Simulation summary

Within PBEsol+SOC, Mn2InGe in P4/mmm is found to have a net spin moment of 0.94 μB/atom.
Within WC, Ti2CrRu in Fm-3m (remark: doubtful: it includes the strain energy of another functional's geometry) is found to have a ΔH_f of -0.33 eV/atom.
Sn3S5Te in P31m was studied in SG4 (remark: doubtful), where its hole effective mass (harmonic mean over directions) equals 0.989 m₀.
TaNi3Si5 in Imm2 was studied in MACE-MPA-0 (machine-learned potential), where its bulk modulus equals 168 GPa.